YOI (Pmmn, No. 59) | HSE06+D3 | lowest zone-centre optic mode frequency (negative when imaginary): 16.56 cm^-1
FeCuN (P4/nmm) | DFT (r2SCAN) | lowest zone-centre optic mode frequency (negative when imaginary): 82.93 cm^-1
PdIrGe (P6₃mc, No. 186) | DFT-PBEsol | lowest zone-centre optic mode frequency (negative when imaginary): 89.54 cm^-1 | 300 K lattice-scattering resistivity in the basal plane: 8.226 micro-ohm cm | phonon-limited resistivity along the c axis at 300 K: 18.90 micro-ohm cm | dimensionless electron–phonon coupling λel-ph: 0.270 | electronic mean free path at T = 300 K: 13.96 nm
Ra₂MgF₆ (I4/mmm, No. 139), on the lattice of Ba2MgF6 | DFT (r2SCAN) | lowest zone-centre optic mode frequency (negative when imaginary): 70.38 cm^-1 | one-third of the trace of the high-frequency dielectric tensor: 2.523 | n_avg (long-wavelength limit, mean over directions): 1.588 | optical birefringence (extraordinary minus ordinary): -0.008